First-principles data

| compound | symmetry | functional | γ_surf [J/m²] | experimental value |
|---|---|---|---|---|
| CaPdIn5(100) | P4/mmm, No. 123 | r2SCAN meta-GGA | 0.71 | - |
| ramsdellite-type titania(102) | - | r2SCAN meta-GGA | 0.72 | TiO2 (rutile, P42/mnm): mean surface energy = 2.2 J/m² (surface enthalpy) |